First-principles data

Task: estimate the r²SCAN result for Bi1 O6 Ru1 Ti1 in P312, trigonal (at T = 300 K).
Answer: phonon frequency below which 50% of the heat is carried 61 1/cm and phonon frequency below which 90% of the heat is carried 292 1/cm

Task: estimate the r2SCAN+rVV10 result for Se2 Te1 in C2, monoclinic (at T = 300 K).
Answer: phonon frequency below which 50% of the heat is carried 36 1/cm and phonon frequency below which 90% of the heat is carried 66 1/cm

Q: What does r2SCAN+U+rVV10 give for Cr1 F4 in C2/c, monoclinic (at T = 300 K)?
A: The phonon frequency below which 50% of the heat is carried is 64 1/cm and the phonon frequency below which 90% of the heat is carried is 435 1/cm.

Task: estimate the r2SCAN+U result for Co1 F6 Ge1 in R-3, rhombohedral (at T = 300 K).
Answer: phonon frequency below which 50% of the heat is carried 64 1/cm and phonon frequency below which 90% of the heat is carried 156 1/cm

Task: estimate the r2SCAN+U result for Fe1 In2 O6 Sc1 in R3, rhombohedral (at T = 600 K).
Answer: phonon frequency below which 50% of the heat is carried 68 1/cm and phonon frequency below which 90% of the heat is carried 164 1/cm

Q: What does r²SCAN give for Ca2 O8 Se3 in P-1, triclinic (at T = 600 K)?
A: The phonon frequency below which 50% of the heat is carried is 39 1/cm and the phonon frequency below which 90% of the heat is carried is 230 1/cm.

Task: estimate the r²SCAN result for Co1 Ta2 in I4/mcm, tetragonal (at T = 300 K).
Answer: phonon frequency below which 50% of the heat is carried 76 1/cm and phonon frequency below which 90% of the heat is carried 244 1/cm

Task: estimate the r²SCAN result for Ag1 Cu2 S4 Sb1 in I-42m, tetragonal (at T = 300 K).
Answer: phonon frequency below which 50% of the heat is carried 29 1/cm and phonon frequency below which 90% of the heat is carried 91 1/cm

Q: What does r²SCAN give for hcp Ni in P63/mmc, hexagonal (at T = 600 K)?
A: The phonon frequency below which 50% of the heat is carried is 156 1/cm and the phonon frequency below which 90% of the heat is carried is 220 1/cm.

Task: estimate the r²SCAN result for Cs2 F6 Pt1 in P-3m1, trigonal (at T = 300 K).
Answer: phonon frequency below which 50% of the heat is carried 38 1/cm and phonon frequency below which 90% of the heat is carried 73 1/cm

Q: What does r²SCAN give for orthorhombic NiSi in Pnma, orthorhombic (at T = 600 K)?
A: The phonon frequency below which 50% of the heat is carried is 98 1/cm and the phonon frequency below which 90% of the heat is carried is 192 1/cm.

Task: estimate the r²SCAN result for Cd1 Na6 O4 in P42/nmc, tetragonal (at T = 300 K).
Answer: phonon frequency below which 50% of the heat is carried 49 1/cm and phonon frequency below which 90% of the heat is carried 171 1/cm

Q: What does r2SCAN+U give for Ba2 Mn1 O3 in C2/c, monoclinic (at T = 300 K)?
A: The phonon frequency below which 50% of the heat is carried is 41 1/cm and the phonon frequency below which 90% of the heat is carried is 126 1/cm.

Q: What does r2SCAN+U give for Ba3 Mn2 O9 Zr1 in P63/mmc, hexagonal (at T = 300 K)?
A: The phonon frequency below which 50% of the heat is carried is 60 1/cm and the phonon frequency below which 90% of the heat is carried is 242 1/cm.

Q: What does r²SCAN give for Hf1 La2 Mg1 O6 in P21/c, monoclinic (at T = 300 K)?
A: The phonon frequency below which 50% of the heat is carried is 48 1/cm and the phonon frequency below which 90% of the heat is carried is 151 1/cm.

Q: What does r²SCAN give for Ca1 O7 P2 Pd1 in Imma, orthorhombic (at T = 300 K)?
A: The phonon frequency below which 50% of the heat is carried is 65 1/cm and the phonon frequency below which 90% of the heat is carried is 202 1/cm.